Formula & Case & Method & Remark & Initial-state O 1s core-level shift (CLS) from the mean O binding energy in the defect-free film [eV] & Initial-state O 1s core-level shift (CLS) from the same atom's binding energy in the pristine structure [eV] \\
\hline
amorphous-phase InGaZnO$_4$ & O atom (bonded to 3 In and 1 Zn; 2.62 Å from the defect) at an O vacancy (charge 0; the missing O was bonded to 3 In and 1 Zn; nearest metals In at 1.5 Å, In at 2.0 Å, In at 2.4 Å, Zn at 2.5 Å and Zn at 3.1 Å) & DFT (r2SCAN) & not checked against measurements; a learned potential made the glass; with the core hole its sign may differ & 0.10 & 0.23 \\